Calculated properties

| compound | case | functional | remark | result |
|---|---|---|---|---|
| polar orthorhombic (Pca21) ZrO2 with Sr on 6.25% of the cation sites and W on 6.25% of the cation sites | stress-free, one quasi-random Zr28Sr2W2O64 cell | HSE06 | not checked against measurements | mean electronic dielectric constant 4.65 |
| F-covered Au(100) at a coverage of 8.9 F atoms/nm², starting from the clean surface | reaction HF(g) → F(surface) + 1/2 H2(g), periodic surface cell, 1.34 nm² in area | rev-vdW-DF2//r2SCAN+rVV10 | r2SCAN+rVV10 missed its lab check; a rebuilt layer, which a real surface needn't reach | average ΔE of reaction over the coverage range from zero to the present coverage 0.95 eV |
| a-InGaZnO4 (cooling rate 3 K/ps) | Zn atom (bonded to 4 O; to 5 O without the defect; 2.31 Å from the defect) at an O vacancy (charge +2; the missing O was bonded to 2 Ga and 2 Zn; nearest metals Ga at 2.1 Å, Zn at 2.2 Å, Zn at 2.3 Å, Ga at 2.4 Å and In at 3.4 Å) | r²SCAN | such values missed their lab check; a learned potential made the glass; the sign means little, as η is near 1 | C_Q(⁶⁷Zn) -17.0 MHz; electric field gradient asymmetry parameter 0.90 |
| diffusion of the pair of substitutional P and a vacancy on Co sites along the Σ5 (310)[001] symmetric tilt grain boundary in fluorite CoSi2 | - | RPBE | not checked against measurements; the defect's lowest form includes an antisite, and might come apart | ΔE_seg (reference: same defect in bulk CoSi2, negative = segregation favored) -2.35 eV |
| a-AlN | reaction Al-N + H2S → Al-SH + H-N of one molecule with one Al-N bond, single representative site, r(Al–N) = 1.9 Å, 4 N on the attacked Al, 4 Al on the leaving N, angles to the bond 112°/116°/121° | r2SCAN+rVV10 | this method missed its lab check on reaction energies; a learned potential made the glass; other bonds change too; the search is unsure in glasses with a metal; the molecule falls apart with no barrier; the attacked bond doesn't fully break | ΔrE relative to the infinitely separated molecule and glass, negative if exoergic 3.63 eV |
| dissociation of adsorbed CH2CHCCH into CH2CHCC* and H* on Al-terminated Ni2Al3(10-11) | - | harmonic transition-state theory on RPBE//rev-vdW-DF2 | - | log10 k_fwd (s⁻¹) at 200 °C -2.5; log10 k_fwd (s⁻¹) at 300 °C 0.4; log10 k_fwd (s⁻¹) at 400 °C 2.3; base-10 logarithm of the per-site reverse rate constant in s⁻¹ at 300 °C and unit coverages 2.8; common logarithm of the reaction probability per molecule striking the surface from the gas at 300 °C 0.0 |
| the reaction SiH3CH3* → SiH2CH3* + H* on Si-terminated PtSi(011) (axes b < a < c) precovered with 15.8 Si per nm² | 1.58 nm² cell | harmonic transition-state theory on RPBE//rev-vdW-DF2 | the surface itself rearranges; the layer rearranges into a lower form than its reference; an adsorbed state may be short-lived; the search may have missed a lower arrangement of the layer | base-10 logarithm of the per-site reverse rate constant in s⁻¹ at 300 °C and unit coverages -3.7 |
| substitutional H on an O site in amorphous indium scandium oxide (In/Sc = 5/1) | - | HSE06 (relaxed in HSE06) | a learned potential made the glass; not checked against measurements; in r2SCAN it would probably ionise first at some sites | site-to-site spread (SD) of the lowest single-jump barrier, metal-site H to OH, q = +1 0.29 eV |
| the reaction CH3CCH2* → CH2CCH2* + H* on Hf/N-terminated HfN(100) | - | r2SCAN+rVV10//rev-vdW-DF2 | the same calculation in rev-vdW-DF2 missed its lab check | forward activation barrier from the adsorbed reactant 0.77 eV |
| 4H-silicon carbide | defect pair of interstitial H and a Si-site vacancy, Si(h) site, total magnetization 2 μ_B (q = -1) and 1 μ_B (q = -2), metastable structure at q = -2 | HSE06 | the spin is unsure; such values missed their lab check | Franck–Condon relaxation energy in charge state -1 after a vertical transition from charge state -2 0.34 eV; SHR in charge state -1, from the geometry of charge state -2 5.7; effective phonon energy at charge -1, -1/-2 configuration coordinate 52 meV; Franck–Condon relaxation energy in charge state -2 after a vertical transition from charge state -1 0.38 eV; SHR in charge state -2, from the geometry of charge state -1 5.6; effective phonon energy at charge -2, -1/-2 configuration coordinate 61 meV |
| gaseous AsCl2(NHtBu) | name: (tert-butylamino)dichloroarsine | binary-encounter-Bethe (BEB) theory on G0W0 levels//ωB97X-D3(BJ) | not checked against measurements | total EI cross section (70 eV) 24.6 Å²; total EI cross section (100 eV) 23.6 Å²; total EI cross section (200 eV) 18.3 Å²; total EI cross section (500 eV) 10.6 Å²; total EI cross section (1000 eV) 6.34 Å² |
| a-Sc2O3 | one Ar atom, at the bottleneck of one simulation cell, centered 2.05 Å from the nearest atom of the unperturbed glass, shortest guest–host contact Ar···O 2.46 Å | r2SCAN on r2SCAN+rVV10 geometries | not checked against measurements; a learned potential made the glass; bonds of the glass change; the gas only turns or shifts at the saddle; a lower path may be missing | bottleneck energy of the easiest permeation path through the glass, relative to the permeant in vacuum 4.89 eV; activation energy for diffusion, from the most stable site to the top of the easiest path through the glass 2.47 eV |